DFT results

Calculations on gaseous SiO (name: silicon monoxide) with ωB97X-D3(BJ) yield a distance between Si and O of 1.507 Å. Calculations on the point defect Mgᵢ in monoclinic arsenic(III) telluride with r²SCAN+rVV10 (remark: the guest may have taken a host atom's site) yield a Bader charge of the Mg atom in charge state 0 of 1.58 e. Calculations on near-interfacial V_O in an amorphous Al₂O₃/InGaZn₄O₇ bilayer, both layers amorphous (1.4 Å into the amorphous InGaZn4O7 from interface 2, at a site bonded to 2 In + 2 Zn) with HISS (remark: one site in one model; not converged with the cell's size; a lower structure may be missing; the same calculation in HSE06 missed its lab check) yield a U_eff (q = +1) of -0.75 eV. With one-shot HSE06 on r²SCAN+rVV10 orbitals and geometries, we obtain for an isolated slab with 8 metal-atom layers built from bulk ferroelectric Pca21 Hf₀.₅Zr₀.₅O₂ in the (011) orientation (polar axis c, Hf and Zr in alternate planes, with 1 × (O replaced by N on the positive face and H⁺ added on the negative face) per 37 Å² cell) (remark: this method missed its lab check; sensitive to the arrangement of H; the k-mesh can miss a band edge) a bulk-referenced ionization potential of the positively polarized surface of 7.14 eV and an ionization energy (IE) from the bulk VBM at the face with negative polarization charge of 6.87 eV. With rev-vdW-DF2, we obtain for Sn adatom on free-standing monolayer 2H-MoTe₂ (remark: not checked against measurements) a formation energy in the 0 charge state from α-Sn of 2.11 eV. With PBEsol ΔSCF on r²SCAN+rVV10 geometries, we obtain for a Cl atom (bonded to Ta, and to Ga of the surface) of intact adsorbed TaCl5 on pristine am-InGaZnO₄ surface (coverage 0.86 per nm²) (remark: not checked against measurements; one small patch, and a learned potential made the glass; partly dissociated, with a bond stretched by over 18%; a bond of the surface opens) a Cl 2p3/2 core-electron binding energy shift (ΔCEBE) from Cl attached to Ta by a bond of 2.32 Å in gaseous TaCl₅ of -0.20 eV. With r²SCAN+rVV10, we obtain for wurtzite GaN alloyed with Mg and Si at 8.33% and 8.33% of the cation sites, respectively ((0001) film at 0% biaxial strain, one quasi-random Ga40Mg4Si4N48 cell) (remark: not checked against measurements) a lattice constant a of 3.170 Å and a c-axis lattice constant of 5.159 Å. Calculations on the silicon nitride wet-etch step in which aqueous H₃O⁺ breaks the Si-N bond of the model cluster SiF₃-N(SiH₃)₂ by acid hydrolysis (3 further explicit waters, etchant at 1 mol/L, associative path) with LC-ωPBE-D3(BJ)/SMD//B3LYP-D4 (remark: this method missed its lab check) yield a ΔG(TS4) vs. separated reactants (Si–N cleavage, 25 °C) of 42.7 kJ mol⁻¹ and a Gibbs free energy of the product complex relative to the separated reactants at 25 °C of 7.9 kJ mol⁻¹. Calculations on the aqueous cleavage of the Ge-Si bond of GeH3-SiH3 (a cluster model of SiGe) by F⁻ (3 further explicit waters, etchant at 1 mol/L, direct path with no adduct) with ωB97M-V/SMD//B3LYP-D4 (remark: this method missed its lab check) yield a complexation free energy at 25 °C (reactant complex minus separated reactants) of 33.6 kJ mol⁻¹, a Gibbs energy of the first intermediate relative to the separated reactants (with the bond broken and a new group on the center, 25 °C) of 159.3 kJ/mol, a relative free energy of the bond-cleaved second intermediate bearing a new group on its center (25 °C, sum of isolated reactants set to zero) of 154.3 kJ mol⁻¹, a Gibbs energy ΔG of transition state 3 (hydrogen transfer step) with respect to infinitely separated reactants at 25 °C of 162.4 kJ mol⁻¹ and a Gibbs free energy of the product complex relative to the separated reactants at 25 °C of 39.2 kJ mol⁻¹. Calculations on the isolated neutral Xe–Au diatomic system (lowest electronic state found, relative to the separate atoms) with scalar-relativistic Hartree-Fock (remark: not checked against measurements) yield a two-body interaction energy at 2.6 Å separation of 0.896 eV and a two-body interaction energy at 2.8 Å separation of 0.560 eV. With ωB97X-D3(BJ), we obtain for the homogeneous gas reaction NbF₅ + H → NbF₄ + HF (abstraction by H) an entropy of activation at 298 K with respect to the free reactants (doublet channel, 1 bar standard state) of -90.6 J/(mol K) and a ZPVE term in the enthalpy barrier for the doublet channel with respect to infinitely separated reactants of 11.2 kJ mol⁻¹. Calculations on the point defect Siᵢ in β-silicon nitride (net spin 1 μB at charge +3 and 0 μB at charge +2, in a metastable form at charge +2) with HISS (remark: such barriers missed their lab check, and real ones can be far lower) yield a classical hole capture barrier at charge +2 from the configuration coordinate diagram of 0.05 eV and a hole capture barrier from Marcus theory (initial charge state +2) of 0.05 eV.